Relaxed structures from a DFT study of these cases:
- an O vacancy with added H and F near the interface of amorphous HfO2 on amorphous SiO2
- an O vacancy near the interface of amorphous HfO2 on amorphous SiO2

They can include metastable forms and reference structures, such as a clean host or a free molecule. Learned potentials proposed many of the starting structures, and made any amorphous part.

A periodic cell (FHHf40O149Si35, charge +1, net moment 1 μB), relaxed in HSE06:
226
Lattice="11 0 0 0 11 0 0 0 24.3671" pbc="T T T"
O 7.011 3.671 0.063
Hf 8.021 7.363 0.113
Si 7.989 2.375 0.175
Hf 3.268 10.76 0.243
O 0.75 8.697 0.474
O 1.163 3.286 0.551
O 7.034 1.258 0.943
Hf 4.318 7.605 0.892
O 9.296 2.821 1.067
Hf 10.588 4.66 1.14
O 6.231 8.027 1.211
O 1.569 0.264 1.296
Hf 10.783 10.313 1.262
O 9.019 8.72 1.394
O 8.704 5.836 1.464
Hf 7.27 10.09 1.49
O 3.958 0.892 1.871
O 3.397 9.278 1.9
O 9.059 0.154 1.98
Hf 2.208 2.127 2.05
O 0.635 5.918 2.298
O 4.205 3.39 2.481
O 3.444 6.707 2.476
Hf 5.664 1.961 2.635
O 0.212 9.117 2.946
O 5.825 10.787 2.914
O 0.208 1.599 2.972
O 7.382 3.024 2.973
Hf 9.248 1.911 3.089
O 9.822 4.16 3.219
Hf 7.894 4.989 3.183
Hf 1.666 7.665 3.233
O 7.558 9.178 3.32
O 1.638 3.577 3.392
Hf 9.343 8.307 3.417
Hf 3.727 10.486 3.505
O 5.969 5.5 3.639
Hf 3.987 5.063 3.651
O 2.565 1.054 3.932
Hf 0.392 5.037 4.312
O 8.348 6.681 4.29
O 8.196 0.627 4.37
O 10.943 7.145 4.431
O 2.747 8.802 4.512
O 5.366 1.659 4.569
O 2.202 6.016 4.614
Hf 1.1 2.043 4.937
Hf 6.681 10.156 4.858
O 9.959 2.382 5.194
O 4.681 10.212 5.245
O 3.89 3.881 5.323
O 9.287 9.1 5.32
O 7.641 4.455 5.448
O 6.158 8.221 5.476
O 0.241 0.23 5.562
O 4.478 6.323 5.566
Hf 6.549 6.253 5.671
O 1.269 3.901 5.812
O 10.183 5.329 6.021
Hf 9.183 0.422 6.114
Hf 4.418 2.122 6.241
Hf 9.877 7.351 6.221
Hf 4.16 8.39 6.163
O 2.39 1.587 6.598
Hf 9.077 3.674 6.563
Hf 2.776 5.168 6.56
O 7.293 10.774 6.704
O 8.086 6.855 7.027
O 0.5 8.165 7.119
Hf 0.923 10.202 7.064
O 8.489 1.878 7.31
O 5.888 2.894 7.426
O 2.803 9.637 7.387
O 4.856 0.615 7.605
O 3.287 6.966 7.573
O 9.92 10.353 7.739
O 3.421 3.679 7.927
O 1.257 5.605 7.961
O 5.911 5.77 7.954
O 5.097 8.76 7.952
O 0.087 3.071 8.072
Hf 6.762 1.103 8.299
Hf 1.887 2.253 8.498
O 8.867 4.338 8.493
O 1.004 0.415 8.641
Hf 1.669 7.497 8.721
Hf 7.857 6.137 8.902
Hf 5.238 4.033 9.015
Hf 4.068 10.336 8.978
Hf 10.902 4.681 9.217
O 9.859 6.578 9.22
Hf 4.849 7.301 9.332
O 3.311 1.303 9.592
O 6.095 10.498 9.641
O 6.896 7.638 9.746
O 3.187 8.431 9.713
O 0.475 8.957 9.723
Hf 10.293 10.661 9.709
O 8.388 0.979 9.845
O 3.95 5.563 10.022
O 5.746 2.36 10.107
O 6.875 4.768 10.141
O 1.502 3.613 10.315
Hf 7.987 3.121 10.442
O 1.12 6.311 10.445
O 9.076 9.225 10.644
H 8.068 0.613 10.726
O 9.905 3.753 10.841
Hf 10.428 7.642 10.94
O 10.867 0.953 11.035
Hf 7.04 9.291 10.983
O 5.108 8.293 11.286
O 3.913 10.57 11.266
Hf 4.156 1.621 11.453
Hf 2.512 5.213 11.554
F 3.898 3.677 11.672
Hf 0.305 2.643 11.841
O 8.943 6.6 11.838
O 7.473 10.937 12.034
Si 4.194 9.289 12.21
O 7.828 2.47 12.296
O 2.313 1.778 12.378
O 0.431 7.674 12.615
O 5.476 1.467 12.871
O 7.289 8.194 12.944
Si 7.068 1.21 12.963
O 1.022 4.388 12.97
O 2.919 8.779 13.036
O 3.417 6.054 13.084
Si 8.39 7.002 13.278
O 5.295 9.741 13.343
O 0.26 2.041 13.76
Si 1.709 1.352 13.855
O 1.545 10.774 13.926
O 7.666 5.822 14.086
Si 6.219 8.68 14.129
Si 0.076 7.48 14.17
O 9.609 4.159 14.316
O 9.47 7.713 14.253
Si 4.313 6.118 14.426
O 5.382 7.357 14.426
Si 2.185 9.383 14.366
O 7.542 0.906 14.479
Si 0.217 4.48 14.455
O 5.014 4.663 14.598
O 0.415 6.046 14.77
O 2.735 1.877 14.956
O 0.982 8.522 14.982
Si 8.347 4.782 15.137
O 7.13 9.395 15.24
O 3.292 9.556 15.512
O 7.18 3.799 15.697
Si 7.736 10.868 15.682
O 0.679 3.792 15.832
O 3.537 6.385 15.833
Si 5.569 3.898 15.926
O 4.933 2.43 16.157
O 9.275 10.899 16.198
Si 3.416 1.949 16.418
O 8.95 5.585 16.398
O 0.388 1.363 16.873
O 6.884 0.275 16.984
Si 0.932 2.891 17.14
Si 3.412 9.97 17.063
O 3.245 0.554 17.185
O 5.042 4.741 17.218
O 2.537 2.951 17.333
Si 4.304 6.19 17.258
Si 10.065 0.598 17.436
O 5.542 7.204 17.463
O 4.894 9.682 17.542
Si 8.975 5.698 18
O 2.446 9.083 17.991
Si 6.233 10.323 18.097
O 9.205 1.734 18.229
O 3.247 6.529 18.428
O 0.219 3.38 18.511
O 10.32 6.446 18.472
O 7.121 9.028 18.492
O 7.782 6.545 18.586
O 10.399 10.494 18.568
O 8.771 4.248 18.655
Si 6.555 7.521 18.675
Si 9.724 3.033 19.053
Si 2.653 7.9 19.084
O 5.987 0.198 19.414
O 1.254 7.571 19.736
Si 10.718 7.175 19.853
O 5.903 7.239 20.125
Si 9.902 10.143 20.073
O 9.899 8.536 20.19
O 3.626 8.436 20.278
O 8.427 10.708 20.401
Si 7.009 0.439 20.626
O 9.643 2.835 20.669
O 7.188 2.024 20.777
O 10.487 6.137 21.084
Si 4.702 7.582 21.139
O 10.915 10.861 21.126
Si 8.319 2.809 21.61
O 3.928 6.271 21.688
O 7.761 4.276 21.975
O 6.298 10.887 21.956
O 5.365 8.449 22.356
Si 0.424 0.33 22.576
O 0.987 1.868 22.565
Si 10.654 6.593 22.631
O 1.024 7.52 22.559
O 5.173 4.216 22.672
O 2.575 4.115 22.779
Si 3.858 5.144 22.863
O 1.728 10.293 22.928
O 8.514 2.03 23.038
Si 6.101 9.729 23.023
Si 6.668 4.605 23.131
O 9.405 7.457 23.117
Si 1.935 2.812 23.503
Si 1.581 8.683 23.487
O 6.785 6.132 23.553
O 10.777 5.376 23.7
O 10.429 0.026 23.78
O 7.478 9.363 23.801
O 3.156 8.631 23.868
O 3.038 1.808 24.147
O 3.917 5.936 24.265
O 5.226 10.308 24.275

A periodic cell (FHHf40O149Si35), relaxed in HSE06:
226
Lattice="11 0 0 0 11 0 0 0 24.3671" pbc="T T T"
O 6.999 3.692 0.037
Hf 8.028 7.363 0.104
Si 7.961 2.385 0.155
Hf 3.289 10.785 0.217
O 0.724 8.744 0.449
O 1.157 3.274 0.525
O 7.013 1.278 0.93
Hf 4.319 7.63 0.866
O 9.28 2.827 1.026
Hf 10.586 4.657 1.126
O 1.603 0.271 1.249
O 6.236 8.026 1.169
Hf 10.793 10.367 1.278
O 9.027 8.736 1.355
O 8.705 5.859 1.467
Hf 7.271 10.111 1.458
O 3.981 0.912 1.843
O 9.034 0.165 1.95
O 3.417 9.294 1.878
Hf 2.217 2.126 2.025
O 0.642 5.912 2.26
O 4.207 3.412 2.494
O 3.467 6.738 2.459
Hf 5.661 1.982 2.691
O 0.198 1.544 2.89
O 0.22 9.13 2.918
O 5.845 10.82 2.912
O 7.386 3.037 2.972
Hf 9.254 1.921 3.07
O 9.83 4.153 3.18
Hf 7.906 5.004 3.21
Hf 1.687 7.683 3.227
O 7.55 9.145 3.263
O 1.594 3.545 3.354
Hf 9.356 8.292 3.371
Hf 3.735 10.486 3.494
Hf 4.033 5.108 3.649
O 5.996 5.535 3.632
O 2.561 1.05 3.877
O 8.216 0.618 4.341
Hf 0.394 5.038 4.283
O 8.384 6.688 4.293
O 10.966 7.15 4.387
O 2.742 8.829 4.497
O 5.362 1.719 4.63
O 2.216 6.021 4.566
Hf 6.716 10.121 4.809
Hf 1.131 2.059 4.906
O 9.992 2.378 5.143
O 9.313 9.11 5.25
O 4.728 10.182 5.188
O 3.932 3.933 5.318
O 0.302 0.235 5.492
O 7.647 4.463 5.454
O 4.495 6.364 5.549
O 6.209 8.223 5.503
Hf 6.573 6.262 5.73
O 1.299 3.917 5.763
O 10.175 5.331 5.961
Hf 9.256 0.378 6.056
Hf 9.915 7.361 6.189
Hf 4.214 8.423 6.208
Hf 4.487 2.228 6.353
Hf 2.779 5.217 6.52
O 2.434 1.633 6.571
Hf 9.094 3.651 6.585
O 7.363 10.682 6.65
O 8.126 6.937 7.016
O 0.575 8.173 7.045
Hf 1.003 10.222 6.999
O 8.52 1.819 7.25
O 2.871 9.682 7.325
O 4.899 0.591 7.518
O 3.291 6.987 7.553
O 10.065 10.295 7.631
O 5.947 2.888 7.656
O 0.016 3.089 7.94
O 3.424 3.747 7.9
O 1.209 5.601 7.858
O 5.938 5.875 7.95
O 5.108 8.826 7.998
Hf 6.848 0.883 8.223
O 8.849 4.473 8.417
Hf 1.834 2.276 8.46
O 1.087 0.396 8.646
Hf 1.67 7.476 8.676
Hf 7.885 6.292 8.924
Hf 3.979 10.454 8.999
Hf 5.147 4.22 9.072
Hf 10.85 4.688 9.134
O 9.905 6.672 9.184
O 8.259 10.791 9.394
H 7.849 2.075 9.527
Hf 4.874 7.449 9.456
O 3.354 1.465 9.561
O 6.958 7.84 9.733
O 3.153 8.516 9.69
O 0.491 8.864 9.725
Hf 10.248 10.543 9.679
O 5.863 10.761 9.697
O 6.841 4.998 10.149
O 3.953 5.678 10.095
O 1.335 3.509 10.201
O 1.11 6.223 10.283
O 5.596 2.827 10.468
Hf 7.769 3.378 10.808
Hf 7.276 9.644 10.767
O 10.595 1.019 10.937
O 9.781 3.807 10.857
Hf 10.502 7.548 10.976
O 9.33 9.188 11.002
O 5.125 8.505 11.269
O 3.859 10.746 11.311
Hf 4.07 1.797 11.498
O 8.871 6.466 11.613
Hf 0.231 2.648 11.722
Hf 2.326 5.47 11.794
F 3.515 3.793 11.918
Si 4.224 9.465 12.22
O 7.319 10.983 12.193
O 2.137 1.686 12.362
O 7.68 2.572 12.547
O 0.823 7.026 12.512
O 7.326 8.2 12.847
O 0.978 4.349 12.93
O 2.847 8.995 12.938
O 5.326 1.54 12.973
Si 6.912 1.245 13.098
Si 8.393 6.975 13.057
O 3.439 6.263 13.189
O 5.245 9.761 13.467
O 9.7 7.63 13.772
Si 1.612 1.377 13.883
O 0.243 2.277 13.854
O 7.747 5.837 13.988
Si 0.239 7.155 14.037
Si 6.311 8.709 14.052
O 1.291 10.816 14.055
Si 2.085 9.432 14.3
O 9.528 4.042 14.417
Si 0.171 4.159 14.47
Si 4.375 6.235 14.492
O 5.519 7.384 14.491
O 7.418 0.978 14.612
O 4.993 4.737 14.62
O 0.359 5.79 14.819
O 1.007 8.347 14.773
O 2.717 1.843 14.939
Si 8.334 4.851 15.144
O 7.268 9.392 15.162
O 3.162 9.584 15.473
Si 7.779 10.858 15.69
O 7.149 3.922 15.751
Si 5.54 3.938 15.927
O 3.596 6.497 15.898
O 0.625 3.682 15.959
O 4.957 2.439 16.072
O 9.342 10.931 16.137
Si 3.463 1.923 16.377
O 8.882 5.764 16.366
O 0.487 1.247 16.963
Si 3.457 9.945 17.003
O 6.998 0.159 17.064
O 3.391 0.533 17.162
Si 0.994 2.789 17.23
O 4.939 4.687 17.245
O 2.601 2.893 17.341
Si 4.301 6.176 17.325
Si 10.096 0.549 17.437
O 4.963 9.576 17.365
O 5.601 7.083 17.585
Si 9.034 5.734 17.969
O 2.511 9.108 17.998
Si 6.237 10.203 18.09
O 9.253 1.704 18.215
O 10.373 6.496 18.442
O 8.926 4.225 18.489
O 3.228 6.534 18.474
O 0.329 3.246 18.636
O 7.108 8.932 18.578
O 10.337 10.413 18.56
O 7.854 6.463 18.739
Si 6.601 7.414 18.793
Si 9.775 2.998 19.043
Si 2.673 7.934 19.103
O 5.91 0.091 19.39
O 1.256 7.671 19.75
Si 10.736 7.199 19.852
Si 9.85 10.122 20.08
O 5.927 7.148 20.232
O 9.866 8.518 20.228
O 3.682 8.449 20.274
O 8.369 10.684 20.385
Si 6.938 0.398 20.59
O 9.569 2.838 20.645
O 7.12 1.986 20.721
O 10.531 6.131 21.059
O 10.852 10.879 21.116
Si 4.697 7.564 21.179
Si 8.237 2.785 21.57
O 3.862 6.285 21.698
O 7.682 4.256 21.916
O 6.238 10.867 21.934
O 5.348 8.43 22.399
O 0.971 1.878 22.527
Si 0.4 0.342 22.559
Si 10.659 6.587 22.615
O 1.022 7.526 22.561
O 5.135 4.235 22.669
O 2.541 4.126 22.76
Si 3.816 5.153 22.869
O 1.706 10.306 22.88
O 8.442 2.021 23.001
Si 6.102 9.72 23.025
Si 6.638 4.617 23.109
O 9.396 7.439 23.082
Si 1.918 2.81 23.475
O 6.786 6.142 23.52
Si 1.562 8.713 23.473
O 10.773 5.367 23.677
O 10.424 0.065 23.782
O 7.497 9.374 23.767
O 3.14 8.665 23.85
O 3.046 1.816 24.09
O 3.885 5.948 24.265
O 5.252 10.302 24.29

A periodic cell (Hf40O150Si35), relaxed in r2SCAN:
225
Lattice="11 0 0 0 11 0 0 0 24.3671" pbc="T T T"
O 7.032 3.671 0.059
Hf 8.041 7.343 0.13
Si 8.009 2.366 0.172
Hf 3.285 10.747 0.223
O 1.198 3.26 0.548
O 0.779 8.684 0.485
O 7.043 1.241 0.903
Hf 4.337 7.601 0.884
O 9.317 2.801 1.069
Hf 10.614 4.62 1.149
O 6.254 8.003 1.214
O 1.585 0.26 1.27
Hf 10.798 10.305 1.287
O 9.059 8.701 1.383
O 8.719 5.806 1.455
Hf 7.291 10.084 1.471
O 3.975 0.875 1.85
O 3.417 9.268 1.871
O 9.059 0.145 1.973
Hf 2.228 2.111 2.062
O 0.634 5.901 2.292
O 4.189 3.365 2.463
O 3.462 6.699 2.46
Hf 5.672 1.947 2.641
O 5.868 10.79 2.89
O 0.212 1.546 2.97
O 7.401 2.988 2.965
O 0.226 9.096 2.957
Hf 9.264 1.889 3.117
O 9.836 4.126 3.229
Hf 7.909 4.959 3.173
Hf 1.678 7.63 3.227
O 7.585 9.138 3.288
O 1.613 3.549 3.385
Hf 9.365 8.256 3.42
Hf 3.745 10.465 3.49
Hf 4.006 5.051 3.642
O 5.989 5.457 3.603
O 2.577 1.03 3.923
Hf 0.38 5.013 4.345
O 8.361 6.63 4.281
O 8.241 0.593 4.383
O 10.953 7.108 4.452
O 2.768 8.785 4.471
O 5.382 1.683 4.571
O 2.212 5.995 4.583
Hf 6.728 10.105 4.833
Hf 1.123 2.029 4.95
O 9.964 2.371 5.24
O 4.741 10.175 5.179
O 3.868 3.866 5.284
O 9.311 9.058 5.306
O 6.21 8.175 5.442
O 0.279 0.208 5.549
O 7.654 4.406 5.474
O 4.529 6.269 5.548
Hf 6.584 6.213 5.679
O 1.273 3.895 5.813
Hf 9.224 0.385 6.14
O 10.17 5.299 6.081
Hf 4.196 8.37 6.128
Hf 4.468 2.172 6.276
Hf 9.918 7.335 6.268
O 2.415 1.631 6.595
Hf 2.792 5.168 6.553
Hf 9.059 3.631 6.653
O 7.353 10.669 6.678
O 8.092 6.859 7.033
Hf 0.982 10.136 7.025
O 0.582 8.096 7.105
O 2.894 9.707 7.203
O 8.493 1.815 7.382
O 3.2 7.024 7.414
O 4.909 0.564 7.482
O 5.893 2.931 7.473
O 10.024 10.261 7.68
O 3.436 3.711 7.929
O 5.127 8.788 7.906
O 0.015 3.048 8.035
O 1.282 5.514 7.967
O 5.92 5.806 8.038
Hf 6.768 0.925 8.281
Hf 1.847 2.243 8.483
O 1.159 0.326 8.649
O 8.743 4.315 8.612
Hf 1.716 7.398 8.761
Hf 7.857 6.24 8.938
Hf 3.927 10.4 8.909
Hf 5.194 4.056 9.105
Hf 10.88 4.669 9.212
O 9.89 6.577 9.155
Hf 4.961 7.463 9.381
O 3.444 1.393 9.489
O 8.234 10.977 9.488
O 3.197 8.512 9.607
O 7.041 7.857 9.7
O 0.506 8.849 9.675
Hf 10.242 10.564 9.686
O 5.795 10.673 9.711
O 6.503 2.436 9.826
O 3.842 5.818 9.875
O 1.437 3.527 10.27
O 6.762 5.024 10.334
O 1.135 6.184 10.436
Hf 7.924 3.492 10.744
O 10.649 1.132 10.792
Hf 7.277 9.671 10.791
O 4.117 3.593 10.916
O 9.906 3.9 10.933
Hf 10.507 7.568 10.968
O 9.316 9.211 10.953
O 5.15 8.415 11.234
O 3.663 10.582 11.295
Hf 4.023 1.621 11.447
Hf 2.698 5.04 11.354
O 8.953 6.532 11.793
Hf 0.227 2.649 11.855
O 7.422 0.017 12.195
Si 4.18 9.323 12.169
O 2.268 1.879 12.355
O 7.803 2.632 12.483
O 0.527 7.575 12.619
O 5.424 1.619 12.793
O 3.501 5.902 12.936
O 7.321 8.263 12.854
Si 7 1.317 13.029
O 0.982 4.301 13.03
O 2.986 8.638 13.036
Si 8.378 7.051 13.2
O 5.224 9.819 13.343
O 0.178 1.797 13.688
Si 1.703 1.339 13.836
O 1.861 10.767 13.897
O 7.661 5.868 14.04
Si 6.217 8.73 14
Si 0.099 7.484 14.159
O 9.492 7.725 14.178
O 9.602 4.197 14.317
Si 4.358 6.109 14.289
O 5.395 7.37 14.272
Si 2.295 9.299 14.354
Si 0.213 4.527 14.472
O 5.071 4.663 14.533
O 7.37 1.036 14.582
O 0.434 6.077 14.843
O 2.675 2.025 14.903
O 0.973 8.59 14.935
Si 8.333 4.84 15.11
O 7.077 9.431 15.181
O 3.362 9.363 15.562
O 7.19 3.845 15.708
O 3.554 6.395 15.692
Si 7.616 10.901 15.688
O 0.627 3.752 15.826
Si 5.572 3.925 15.89
O 4.921 2.457 16.114
O 9.161 10.925 16.209
Si 3.4 1.978 16.348
O 8.927 5.658 16.373
O 0.341 1.326 16.869
O 6.739 0.255 16.996
O 3.248 0.525 16.999
Si 0.905 2.854 17.127
Si 4.304 6.25 17.134
Si 3.377 9.937 17.065
O 4.997 4.773 17.163
O 2.512 2.905 17.335
O 5.585 7.224 17.327
Si 10.001 0.583 17.434
O 4.782 9.651 17.752
Si 8.952 5.709 17.978
O 2.322 9.158 18.01
Si 6.171 10.312 18.155
O 9.164 1.721 18.253
O 3.255 6.637 18.301
O 0.205 3.358 18.502
O 10.302 6.436 18.468
O 7.107 9.031 18.482
O 8.754 4.243 18.607
O 7.76 6.541 18.595
Si 6.527 7.52 18.609
O 10.34 10.465 18.557
Si 9.705 3.036 19.04
Si 2.615 7.94 19.052
O 5.98 0.198 19.474
O 1.252 7.508 19.726
Si 10.709 7.146 19.857
O 5.811 7.222 20.027
Si 9.888 10.122 20.08
O 9.902 8.514 20.207
O 3.569 8.455 20.274
O 8.416 10.684 20.439
Si 7.019 0.453 20.667
O 9.656 2.869 20.661
O 7.212 2.041 20.775
O 10.484 6.1 21.085
Si 4.668 7.592 21.1
O 10.911 10.854 21.118
Si 8.341 2.832 21.611
O 3.916 6.277 21.677
O 7.774 4.298 21.975
O 6.315 10.941 22.018
O 5.391 8.468 22.279
Si 0.417 0.309 22.58
O 0.973 1.852 22.569
Si 10.663 6.555 22.634
O 1.031 7.49 22.56
O 5.181 4.22 22.66
O 2.578 4.103 22.76
Si 3.857 5.142 22.852
O 1.726 10.273 22.915
O 8.551 2.042 23.029
Si 6.12 9.716 23.018
Si 6.674 4.613 23.134
O 9.415 7.424 23.117
Si 1.953 2.788 23.488
Si 1.594 8.661 23.485
O 6.774 6.144 23.553
O 10.792 5.331 23.698
O 3.179 8.61 23.83
O 7.501 9.335 23.782
O 10.423 10.992 23.787
O 3.078 1.776 24.083
O 3.913 5.927 24.258
O 5.245 10.252 24.291
